Calculated properties

crystal & case & method & remark & result \\
\hline
clean Si(100)-p(2×2) with buckled dimers & band of the Si-Cl stretch of Cl bonded to Si (mixed with the motion of the slab's own bonds; one mode per cell) at the reacting site after the step HfCl4 → HfCl3* + Cl*, cell area 1.2 nm² & DFT (PBEsol) & not checked against measurements; the product may have lower forms; rough, from few k-points & infrared intensity per cell, sum of the two in-plane polarizations 37 km/mol \\
bare α-Al2O3(0001) & band of the rock of CH3 bonded to N (the 3rd highest in wavenumber of 3 such; 2 modes per cell) at the reacting site after the step SiMe3(NMe2) → SiMe3* + NMe2*, 1.4 nm² cell & rev-vdW-DF2 & not checked against measurements; the product may have lower forms & surface-normal component of the infrared intensity per cell 0.0 km/mol \\
α-cristobalite SiO2(101) with 4.9 single silanols per nm² & band of the O-H stretch of hydrogen-bonded OH bonded to Si (the higher in wavenumber of 2 such; one mode per cell) at the reacting site after the step O-H* + SiPh(OMe)3 → O-SiPh(OMe)2* + MeOH, 1.6 nm² cell & DFT (PBEsol) & not checked against measurements; the product may have lower forms; rough, from few k-points & infrared intensity per cell, sum of the two in-plane polarizations 1200 km/mol \\
β-phase Si$_3$N$_4$ (0001) surface with areal densities of 6.0 NH$_2$/nm² and 6.0 NH/nm² & band of the N-H stretch of weakly hydrogen-bonded NH2 bonded to Hf and Si (the higher in wavenumber of 2 such; one mode per cell) at the reacting site after the step N-HfCl3* + NH3 → N-HfCl2(NH2)* + HCl (earlier: HfCl4 binds at N-H and loses Cl as HCl), cell area 1.5 nm² & DFT (PBEsol) & not checked against measurements; the product may have lower forms; rough, from few k-points & infrared intensity per cell, sum of the two in-plane polarizations 220 km/mol \\